Calculated properties

rev-vdW-DF2 gives the reaction HCHO* → HCO* + H* on Mo/N-terminated β-Mo2N(001) (remark: not checked against measurements) a reaction energy at infinite separation of the adsorbed species of -0.09 eV.
rev-vdW-DF2 gives the surface reaction CH₂CHC(O)CHCCHC(ads) + O(ads) → CHCHC(O)CHCCHC(ads) + OH(ads) on Ru(0001) (remark: not checked against measurements) a reaction energy at infinite separation of the adsorbed species of 0.47 eV.
optB88-vdW//rev-vdW-DF2 predicts that the reaction MoCp(CO)2(NO)* → Mo(CO)2(NO)* + (Cp)* on Mo(111) (remark: this method puts whole depositions too far uphill) has a reaction energy at infinite separation of the adsorbed species of -0.19 eV.
RPBE//rev-vdW-DF2 predicts that the reaction H2O* + O* → 2 OH* on Al-terminated θ-CuAl2(001) (remark: not checked against measurements) has a reaction energy at infinite separation of the adsorbed species of -0.20 eV.
HSE06-D3(BJ)//r2SCAN+rVV10 gives the reaction O-H* + Ru(C6H6)(chd) → O-Ru(chd)(C6H6·H)* (Ru(C6H6)(chd) = (benzene)(1,3-cyclohexadiene)ruthenium) on amorphous Ta2O5 with 4.7 OH per nm² (1.27 nm² cell) (remark: not checked against measurements; one patch of a glass that a learned potential made; the slab has a lower form) an energy of the adsorbed products relative to the separated reactants, with surface annealing of -0.64 eV.
optB88-vdW//rev-vdW-DF2 gives decomposition of adsorbed CH₂OH to adsorbed CH₂ and adsorbed OH on Al/Rh-terminated RhAl(110) (remark: not checked against measurements) a reaction energy at infinite separation of the adsorbed species of -0.38 eV.
rev-vdW-DF2//r2SCAN+rVV10 predicts that the reaction NH2* + benzaldehyde → N=C7H6* + H2O on non-crystalline Si₃N₄ with 4.3 surface NH₂ and 4.3 surface NH per square nanometer (1.16 nm² surface unit cell) (remark: not checked against measurements; its edge-sharing tetrahedra may be unusually reactive; one patch of a glass that a learned potential made; the slab has a lower form) has a reaction energy to the adsorbed products, relative to the separated reactants of -0.69 eV, a net reaction energy with reactants and products at infinite separation of -0.09 eV and an E_des of the gaseous product of 0.60 eV.
r2SCAN+rVV10 predicts that the reaction [C4H9S]* + Hf(NEtMe)4 → NEtMe* + [C4H9S]Hf(NEtMe)3* (Hf(NEtMe)4 = tetrakis(ethylmethylamido)hafnium) at a full inhibitor layer of butanethiol (bound by BuSH → C4H9S* + ½ H2; 6.1 per nm²) on Cu(111) (clean surface) (1.48 nm² surface unit cell) (remark: not checked against measurements; a product has no bond to the surface, and might desorb; a surface atom is drawn up, over an unknown barrier; the separated products may be too high) has a net reaction energy with reactants and products at infinite separation of 4.51 eV.
r2SCAN+rVV10//rev-vdW-DF2 predicts that cyclopentadienyl formation via cyclo[CH(SiH)CHCHCHCH]* → C5H5* + SiH* on MnP-type RhSi(011) with Si termination (lattice constants b < a < c) (remark: not checked against measurements) has a reaction energy at infinite separation of the adsorbed species of 0.56 eV.
r2SCAN+rVV10 predicts that the etch step (*Si)(*SiH)2SiF + F2(g) → (*Si)(*SiH)SiF2 + *SiHF (F2 breaking the Si-Si chain bond) on H-covered Si(110) with one adatom bound to each topmost Si (1.25 nm² supercell) (remark: not checked against measurements; the molecule's second half may instead land elsewhere or escape) has a ΔE (separated reactants → product) of -7.07 eV.
HSE06-D3(BJ)//r2SCAN+rVV10 predicts that the reaction [C4H10O3P]H* + HfI4 → [C4H10O3P]HfI3* + HI at a full inhibitor layer of butylphosphonic acid (bound by BuPO3H2 + OH* → PC4H10O3* + H2O; 3.3 per nm²) on a-HfO₂ slab with 6.7 surface OH per nm² (1.19 nm² surface unit cell) (remark: not checked against measurements; one patch of a glass that a learned potential made) has a reaction energy to the adsorbed products, relative to the separated reactants of -1.22 eV and a net reaction energy with reactants and products at infinite separation of -0.63 eV.
r2SCAN+rVV10//rev-vdW-DF2 gives cyclo[CH₂CHCHCHCHCH]* → C₆H₆* + H* on Rh(211) (remark: not checked against measurements; the slab's lower magnetic state isn't used) a reaction energy at infinite separation of the adsorbed species of -0.70 eV.